Relaxed structures from a DFT study of the aqueous oxidation of the Si-H bond of Si(SiH3)2F-H (a cluster model of silicon) by H2O2 with NH3; 3 further explicit waters, its parts already together, multistep oxidation

They can include metastable forms and fragments. Learned potentials proposed many of the starting structures.

The reactants' complex (1 F, 18 H, 1 N, 5 O and 3 Si atoms, singlet), relaxed in B3LYP-D4 in a continuum of water:
28
pbc="F F F"
F 0.737 1.229 3.559
Si 0.145 0.819 2.045
Si -1.053 2.733 1.388
Si -1.168 -1.072 2.533
H 1.404 0.576 1.308
O -0.368 -1.16 -0.482
O -0.641 0.24 -0.294
N -2.208 -1.858 -2.223
O 3.412 0.497 -1.258
O 0.971 1.423 -2.011
O 2.29 -1.824 -0.371
H -2.51 2.439 1.352
H -0.639 3.201 0.038
H -0.832 3.845 2.352
H -0.416 -2.347 2.407
H -2.394 -1.136 1.7
H -1.597 -0.952 3.956
H -1.09 -1.448 -1.176
H -0.028 0.689 -0.957
H -3.14 -1.567 -1.918
H -2.247 -2.871 -2.367
H -2.053 -1.436 -3.143
H 3.078 -0.368 -0.904
H 3.777 0.961 -0.49
H 0.909 2.38 -1.868
H 1.894 1.175 -1.742
H 1.328 -1.611 -0.447
H 2.437 -2.557 -0.987

The products' complex (1 F, 18 H, 1 N, 5 O and 3 Si atoms, singlet), relaxed in B3LYP-D4 in a continuum of water:
28
pbc="F F F"
F -2.342 1.53 -0.025
Si -1.281 0.86 -1.11
Si -2.644 -0.478 -2.504
Si -0.352 2.719 -2.239
H 1.422 0.412 -0.453
O -0.177 0.009 -0.329
O -0.181 -2.633 -0.089
N 0.214 0.03 2.384
O 2.384 0.693 -0.467
O 2.978 0.795 2.195
O -0.042 -2.822 2.633
H -3.249 -1.604 -1.737
H -1.834 -1.063 -3.608
H -3.75 0.307 -3.119
H -1.404 3.55 -2.889
H 0.586 2.264 -3.303
H 0.407 3.593 -1.301
H 0.137 -0.969 2.666
H -1.015 -2.97 -0.45
H 1.194 0.358 2.509
H -0.426 0.605 2.938
H -0.022 0.095 1.356
H 2.845 0.007 -0.97
H -0.217 -1.64 -0.22
H 3.227 1.705 2.417
H 2.856 0.791 1.211
H -0.088 -2.849 1.642
H 0.773 -3.295 2.861

An intermediate (1 F, 18 H, 1 N, 5 O and 3 Si atoms, singlet), relaxed in B3LYP-D4 in a continuum of water:
28
pbc="F F F"
F -1.211 2.377 2.742
Si -0.44 1.502 1.401
Si -0.98 3.213 -0.126
Si -1.981 -0.265 1.723
H 0.876 1.555 2.098
O 0.337 0.432 0.057
O 1.467 1.111 -0.563
N -0.9 -0.535 -2.189
O 1.295 -2.072 0.454
O 0.073 -3.156 -1.777
O 3.497 -0.362 0.566
H -2.344 3.758 0.14
H -0.051 4.379 -0.037
H -0.969 2.761 -1.547
H -1.772 -0.913 3.051
H -3.372 0.272 1.728
H -1.939 -1.35 0.703
H -0.488 -0.076 -1.333
H 2.243 0.667 -0.131
H -0.598 -1.537 -2.187
H -0.564 -0.068 -3.037
H -1.923 -0.477 -2.158
H 0.863 -1.18 0.376
H 0.963 -2.449 1.283
H 0.573 -2.876 -0.972
H 0.746 -3.479 -2.396
H 3.712 -0.103 1.475
H 2.886 -1.128 0.656

An intermediate (1 F, 18 H, 1 N, 5 O and 3 Si atoms, singlet), relaxed in B3LYP-D4 in a continuum of water:
28
pbc="F F F"
F -0.936 -2.356 3.756
Si -0.766 -1.384 2.376
Si -2.663 -2.056 1.16
Si 1.344 -2.073 1.615
H -0.835 -0.061 3.035
O 0.173 1.176 0.795
O -0.648 0.014 0.564
N -0.01 -0.708 -1.782
O 0.887 2.529 -2.674
O 2.431 1.176 -0.837
O -1.04 2.949 -0.778
H -3.753 -1.048 1.278
H -2.354 -2.225 -0.284
H -3.188 -3.354 1.668
H 1.913 -3.143 2.481
H 1.247 -2.616 0.233
H 2.312 -0.945 1.595
H -0.324 1.891 0.297
H -0.362 -0.32 -0.459
H -0.33 -1.657 -1.988
H -0.422 -0.086 -2.481
H 1.003 -0.686 -1.917
H 1.34 3.315 -3.013
H 1.54 2.088 -2.077
H 1.71 1.124 -0.168
H 3.138 1.682 -0.41
H -1.029 3.87 -0.476
H -0.378 2.905 -1.514

An intermediate (1 F, 18 H, 1 N, 5 O and 3 Si atoms, singlet), relaxed in B3LYP-D4 in a continuum of water:
28
pbc="F F F"
F -0.946 -2.419 3.842
Si -0.776 -1.465 2.469
Si -2.683 -2.033 1.219
Si 1.305 -2.138 1.615
H -0.8 -0.115 3.076
O 0.158 1.187 0.768
O -0.642 0.012 0.536
N 0.086 -0.733 -1.836
O 0.879 2.567 -2.689
O 2.444 1.257 -0.833
O -1.073 2.941 -0.81
H -3.707 -0.955 1.288
H -2.339 -2.257 -0.209
H -3.298 -3.283 1.745
H 1.935 -3.163 2.493
H 1.138 -2.738 0.265
H 2.242 -0.991 1.503
H -0.346 1.893 0.266
H -0.338 -0.313 -0.432
H -0.321 -1.633 -2.1
H -0.206 -0.05 -2.54
H 1.101 -0.824 -1.914
H 1.318 3.363 -3.024
H 1.537 2.141 -2.085
H 1.709 1.169 -0.182
H 3.108 1.804 -0.389
H -1.08 3.86 -0.501
H -0.403 2.914 -1.54
